Within GGA-PBE, ZnSiN2 (space group P3m1) (P = 1.5 GPa) (remark: without LO-TO splitting) is found to have a highest optical phonon frequency at Γ of 994 cm^-1.